First-principles data

[HSE] MgYScPt2 (No. 22): theoretical bandgap energy = 0.00 eV